Computed values

## AgBO₂ [I4̄2d]
RPA@r2SCAN results
energy relative to the C2/m structure: 52.92 meV/atom

## WAlO4 [P21/c]
DFT-LDA results
remark: doubtful: it includes the strain energy of another functional's geometry
energy relative to the C2/m structure: 126.2 meV/atom

## Ga₂O₃ [R3m]
DFT (PBEsol) results
energy relative to the C2/m structure: 72.24 meV/atom

## GaNbO₄ [Pnc2]
hybrid DFT (HSE06) results
remark: doubtful: it includes the strain energy of another functional's geometry
energy relative to the C2/m structure: 46.88 meV/atom